DFT results

1. La-Au-Al compound La3Au8Al3 (space group P-1, No. 2), neutral Au vacancy (site 3 of 4), 28-atom cell, from the pure elements: r²SCAN formation energy 1.72 eV
2. Tl2MnCl2Br4 (space group I4/mmm, No. 139), neutral Br vacancy, 36-atom cell, from the pure elements: r2SCAN+rVV10 formation energy 0.80 eV
3. CsScS2 (space group R-3m), neutral Sc interstitial, 28-atom cell, from the pure elements: HSE (remark: doubtful: it includes the strain energy of another functional's geometry) formation energy 2.45 eV
4. Ga4Al4TeSe7 (space group P3m1, No. 156), neutral Ga vacancy (site 4 of 4), 48-atom cell, from the pure elements: MACE-MPA-0 (machine-learned potential) (remark: doubtful: it includes the strain energy of another functional's geometry) formation energy 1.19 eV
5. Ba-Pt-Pd compound BaPt4Pd8 (space group C2/m, No. 12), neutral Pt-on-Pd antisite (14-fold site), 26-atom cell, from the pure elements: r²SCAN formation energy 0.16 eV
6. MgHgZnS3 (magnesium mercury zinc sulfide) (space group P3m1, No. 156), neutral Mg self-interstitial, 48-atom cell, from the pure elements: r2SCAN+D3(BJ) formation energy 0.14 eV
7. La2Ni3AuAs4 (lanthanum nickel gold arsenide) (space group P-4m2, No. 115), neutral La vacancy, 30-atom cell, from the pure elements: r²SCAN formation energy 4.41 eV
8. Pt-Ni-Ga compound PtNi5Ga2 (space group I4/mmm, No. 139), neutral Ni vacancy (next to 4 Ga and 8 Ni), 32-atom cell, from the pure elements: MACE-MPA-0 (machine-learned potential) formation energy 1.14 eV
9. Cs-Rb-Cd-Sn compound CsRb3Cd2Sn2 (space group Pm, No. 6), neutral Rb vacancy (site 1 of 3), 32-atom cell, from the pure elements: vdW-DF-C09 (remark: doubtful: it includes the strain energy of another functional's geometry) formation energy 1.77 eV
10. Yb4Os7Ge6 (ytterbium osmium germanide) (space group Im-3m, No. 229), neutral Ge vacancy, 34-atom cell, from the pure elements: GGA-PBEsol formation energy 3.32 eV
11. Ba-Mg compound Ba2Mg17 (space group R-3m, No. 166), neutral Mg vacancy (10-fold site), 38-atom cell, Ba-rich: r²SCAN formation energy 1.02 eV
12. La2WO6 (lanthanum tungsten oxide) (space group P21/c, No. 14), neutral La vacancy, 36-atom cell, from the pure elements: GGA-PBEsol formation energy 12.71 eV
13. Mg2Cd2SeTe3 (space group C2, No. 5), neutral Te vacancy (site 1 of 3), 32-atom cell, from the pure elements: rVV10 (remark: doubtful: it includes the strain energy of another functional's geometry) formation energy 2.51 eV
14. Ta-Mo-Cu-Al compound TaMoCuAl8 (space group Cm, No. 8), neutral Al vacancy (next to 8 Al, 2 Cu and 2 Ta), 33-atom cell, from the pure elements: r2SCAN-L (remark: doubtful: it includes the strain energy of another functional's geometry) formation energy 1.53 eV
15. In3GaN4 (space group P-4m2), neutral In vacancy (site 1 of 2), 32-atom cell, from the pure elements: GAM (remark: doubtful: it includes the strain energy of another functional's geometry) formation energy 4.92 eV
16. Cs2Pt2NiSe4 (cesium platinum nickel selenide) (space group Fmmm, No. 69), neutral Cu interstitial defect, 36-atom cell, from the pure elements: r2SCAN+rVV10 (remark: doubtful: it includes the strain energy of another functional's geometry) formation energy 2.11 eV
17. Mg-Ag-Bi compound MgAg6Bi (space group P-6m2, No. 187), neutral Ag vacancy (site 2 of 2), 24-atom cell, from the pure elements: GGA-PBEsol formation energy 0.51 eV
18. NbW2SnS8 (niobium tungsten tin sulfide) (space group P3m1, No. 156), neutral W vacancy (site 2 of 2), 36-atom cell, from the pure elements: rev-vdW-DF2 (remark: doubtful: it includes the strain energy of another functional's geometry) formation energy 5.10 eV
19. Ti-Rh-Co compound TiRhCo2 (space group P4/mmm, No. 123), neutral Ti-on-Rh antisite, 32-atom cell, from the pure elements: SevenNet-0 (machine-learned potential) formation energy 0.24 eV
20. NdAl3B4O12 (space group R32, No. 155), neutral B-on-Al antisite, 40-atom cell, from the pure elements: GGA-PBEsol (remark: doubtful) formation energy 4.06 eV
21. KMnCl3 (potassium manganese chloride) (space group I4/mcm, No. 140), neutral Cl vacancy (2-fold site), 30-atom cell, from the pure elements: r²SCAN (remark: doubtful: it includes the strain energy of another functional's geometry) formation energy 4.76 eV
22. CdVO3 (cadmium vanadium oxide) (space group Pnma, No. 62), neutral O vacancy (1-fold site), 40-atom cell, from the pure elements: GGA-PBEsol formation energy 4.49 eV
23. rocksalt InAs, neutral Au interstitial defect, 32-atom cell, As-rich: DFT-LDA (remark: doubtful: it includes the strain energy of another functional's geometry) formation energy -0.20 eV
24. Sr2AgCu3Sb4 (space group P-4m2), neutral Cu vacancy (4-fold site), 30-atom cell, from the pure elements: SevenNet-l3i5 (machine-learned potential) formation energy 0.15 eV